DFT results

[SevenNet-0 (machine-learned potential)] B1 indium nitride, (001) plane strained biaxially by -0.75%: energy difference ΔE with respect to the unstrained lattice = 1.040 meV atom⁻¹, mean biaxial stress (tension positive) = -1.730 GPa